Computed values

r²SCAN predicts that calcium zincate (CaZn2(OH)6·2H2O) has an electron mass (along b) of 0.46 m_e, an electron mass (at 5° from c) of 0.48 m_e and an electron mass (at 5° from the normal to the bc plane) of 0.50 m_e.
r2SCAN+rVV10 gives trigonal Cs3CaSn2Br9 (space group P-3m1) an electron mass (in the ab plane) of 0.42 m_e and an electron mass (along c) of 0.73 m_e.
r²SCAN predicts that Hf2FeNiBi2 (space group I-42d) has an electron mass (in the ab plane) of 0.76 m_e and an electron mass (along c) of 1.3 m_e.
r2SCAN+U+rVV10 gives trigonal KTlMoCl6 (space group P-31c) an electron mass (in the ab plane) of 5.6 m_e.
r2SCAN+rVV10 predicts that triclinic C13H12Cl2N2OZn (space group P-1) has an electron mass (at 18° from a) of 8.7 m_e, an electron mass (at 15° from [1−11]) of 19 m_e and an electron mass (at 2° from [1−1−1]) of 45 m_e.
r²SCAN predicts that orthorhombic Rb2Te2O7 (space group Pbam) has an electron mass (along a) of 0.45 m_e, an electron mass (along c) of 0.49 m_e and an electron mass (along b) of 0.78 m_e.
r2SCAN+rVV10 gives monoclinic Sr6Bi2SbN (space group P21/c) an electron mass (along b) of 0.12 m_e, an electron mass (at 14° from c) of 0.15 m_e and an electron mass (at 14° from the normal to the bc plane) of 0.17 m_e.
r2SCAN+rVV10 gives monoclinic Na3LaNd2Te6 (space group C2/m) an electron mass (at 2° from the normal to the ab plane) of 0.55 m_e and an electron mass (across that direction) of 0.43 m_e.
r²SCAN gives monoclinic Li3Pu2TiS6 (space group C2/m) an electron mass (along b) of 0.55 m_e, an electron mass (at 5° from the normal to the bc plane) of 0.74 m_e and an electron mass (at 5° from c) of 1.9 m_e.
r²SCAN gives AcTc2O8Br (space group C2/m) an electron mass (along b) of 1.4 m_e, an electron mass (at 7° from a) of 1.6 m_e and an electron mass (at 7° from the normal to the ab plane) of 4.9 m_e.
r2SCAN+rVV10 predicts that tetragonal Ba2MgS2Br2 (space group I4/mmm) has an electron mass (in the ab plane) of 1.1 m_e and an electron mass (along c) of 0.48 m_e.
r²SCAN gives tetragonal CePm2PN5 (space group I4/mcm) an electron mass (in the ab plane) of 26 m_e and an electron mass (along c) of 48 m_e.
r2SCAN+U predicts that monoclinic Mn13Cr3O32 (space group C2/m) has an electron mass (at 6° from the normal to the bc plane) of 4.4 m_e, an electron mass (along b) of 15 m_e and an electron mass (at 6° from c) of 15 m_e.
r2SCAN+rVV10 predicts that Rb2BaZn2Se4 (space group C2/m) has an electron mass (along b) of 0.23 m_e, an electron mass (along [10−1]) of 0.27 m_e and an electron mass (at 21° from the normal to the ab plane) of 0.31 m_e.
r2SCAN+U predicts that Mn12O7F17 (space group P1) has an electron mass (at 11° from [1−10]) of 2.6 m_e and an electron mass (at 11° from the normal to the ab plane) of 5.1 m_e.
r²SCAN predicts that hexagonal MgZrSe2 (space group P63/mmc) has an electron mass (in the ab plane) of 1.1 m_e and an electron mass (along c) of 0.37 m_e.
r²SCAN predicts that monoclinic Na2CeTiSe4 (space group P2/m) has an electron mass (at 15° from a) of 1.3 m_e, an electron mass (along b) of 2.3 m_e and an electron mass (at 15° from the normal to the ab plane) of 3.4 m_e.
r2SCAN+rVV10 predicts that rhombohedral Rb3K3CaBr8 (space group R-3m) has an electron mass (in the ab plane) of 0.42 m_e and an electron mass (along c) of 0.41 m_e.
r2SCAN+rVV10 gives triclinic C11H9N3 (space group P-1) an electron mass (at 22° from [1−11]) of 3.9 m_e, an electron mass (at 18° from [10−1]) of 7.9 m_e and an electron mass (at 9° from b) of 26 m_e.
r2SCAN+U predicts that FeP2TeO8 (space group P-1) has an electron mass (at 3° from the normal to the bc plane) of 1.2 m_e, an electron mass (at 13° from [011]) of 2.9 m_e and an electron mass (at 6° from [01−1]) of 14 m_e.
r²SCAN predicts that trigonal CsPtCuH6 (space group P312) has an electron mass (in the ab plane) of 0.52 m_e and an electron mass (along c) of 3.1 m_e.
r²SCAN gives RbAsF4 (space group P21) an electron mass (along b) of 0.67 m_e, an electron mass (at 6° from a) of 7.7 m_e and an electron mass (at 6° from the normal to the ab plane) of 12 m_e.
r²SCAN gives PbCdOCl2 (space group P21/c) an electron mass (at 2° from c) of 0.58 m_e, an electron mass (at 2° from the normal to the bc plane) of 0.84 m_e and an electron mass (along b) of 1.4 m_e.
r²SCAN predicts that Sm2FeN3 (space group Immm) has an electron mass (along a) of 0.24 m_e, an electron mass (along c) of 0.51 m_e and an electron mass (along b) of 1.2 m_e.